{"formula": "Fe3Co4Ge2 (0001)", "sg": "P-3m1", "case": "22.1 Å film", "xc": "DFT-r2SCAN", "surface energy σ [J/m^2]": 2.35}
{"formula": "BaMgAu (101)", "sg": "P4/nmm", "case": "11.9 Å film", "xc": "HSEsol", "remark": "doubtful: it includes the strain energy of another functional's geometry", "surface energy σ [J/m^2]": 0.67}
{"formula": "Y2ZrP3 (100)", "sg": "I4/mmm", "case": "5.8 Å film", "xc": "r2SCAN+SOC", "remark": "doubtful: it includes the strain energy of another functional's geometry", "surface energy σ [J/m^2]": 1.64}
{"formula": "BaPtAuBiSb (010)", "sg": "P2_1/m", "case": "4.8 Å film", "xc": "DFT-HSE06", "remark": "doubtful: it includes the strain energy of another functional's geometry", "surface energy σ [J/m^2]": 0.51}
{"formula": "Ba3Ga2 (110)", "sg": "C2/c", "case": "12.3 Å film", "xc": "optPBE-vdW", "remark": "doubtful: it includes the strain energy of another functional's geometry", "surface energy σ [J/m^2]": 0.44}
{"formula": "FeGaGe (010)", "sg": "Fddd", "case": "6.4 Å film", "xc": "PET-OMat-S (machine-learned potential)", "surface energy σ [J/m^2]": 1.15}
{"formula": "MgRu2Sn2 (100)", "sg": "P4/mbm", "case": "3.7 Å film", "xc": "DFT-HSE06", "remark": "doubtful: it includes the strain energy of another functional's geometry", "surface energy σ [J/m^2]": 1.85}
{"formula": "Y3NiIn5 (10-10)", "sg": "P-62m", "case": "19.1 Å film", "xc": "vdW-DF-cx", "remark": "doubtful: it includes the strain energy of another functional's geometry", "surface energy σ [J/m^2]": 1.20}